{"compound": "La-Zn compound La3Zn2", "space_group": "No. 139", "method": "PET-MAD-S 1.6 (machine-learned potential)", "enthalpy of formation [eV per atom]": -0.2}
{"compound": "Ti-Au-Zn compound TiAu3Zn2", "space_group": "No. 123", "system": "(110) face, 6.5 Å film", "method": "r2SCAN", "vacuum work function [eV]": 4.5}
{"compound": "TiNbAlN (titanium niobium aluminum nitride)", "space_group": "No. 187", "system": "neutral nitrogen-site vacancy (VN), 32-atom cell, from the pure elements", "method": "PBEsol", "E_form [eV]": 3.7}
{"compound": "Fe2O3 (iron oxide)", "space_group": "No. 167", "observed": "ordered moment 5 μB (α, corundum, for Fe, approximate, neutron diffraction)", "method": "LDA", "density of states within about 0.2 eV of the Fermi energy [states/eV per atom]": 0.857, "electron spin polarization in an energy window around EF [%]": -90.53, "maximum local spin moment [μB]": 0.867}
{"compound": "Ir-Co-Cu-Al compound IrCoCu2Al6", "space_group": "No. 156", "system": "gold-for-iridium substitution (AuIr), 1 in 4", "method": "HSE06", "energy of substitution [eV]": 1.6}
{"compound": "CsGdS2 (cesium gadolinium sulfide)", "space_group": "No. 166", "method": "SCAN+rVV10", "maximum local spin moment [μB]": 6.852}
{"compound": "W-Pt compound WPt2", "system": "thin film exposing the (010) face, about 8 Å thick", "method": "HSE06", "density of states within about 0.2 eV of the Fermi energy [states/eV per atom]": 0.632}
{"compound": "HfNb2Ge (hafnium niobium germanide)", "space_group": "No. 63", "method": "PBEsol", "mean atomic volume [Å³ per atom]": 18}
{"compound": "Mg-Au-Ag compound Mg2Au3Ag4", "space_group": "No. 12", "system": "(100) face, 8.7 Å film", "method": "PET-OMat-S (machine-learned potential)", "surface formation energy [J m⁻²]": 1.0}
{"compound": "AgC4N3", "space_group": "No. 46", "system": "ultrathin sheet, 2 layers", "method": "HSE06+D3(BJ)", "electron effective mass [mₑ]": 1.37}
{"compound": "Mn2CoGe (manganese cobalt germanide)", "space_group": "No. 216", "system": "ruthenium-for-cobalt substitution (RuCo), 1 in 8", "method": "r2SCAN", "remark": "doubtful: the run may have ended in a false, metastable or unconverged electronic or spin state", "density of states within about 0.4 eV of the Fermi energy [states/eV per atom]": 0.528, "electron spin polarization in an energy window around EF [%]": 1.40, "total spin magnetic moment of the cell [μB]": 55.25, "maximum local spin moment [μB]": 3.697}
{"compound": "MgLaSb2 (magnesium lanthanum antimonide)", "space_group": "No. 129", "system": "neutral magnesium-site vacancy (VMg), 32-atom cell, from the pure elements", "method": "PET-OMat-S (machine-learned potential)", "E_form [eV]": -0.3}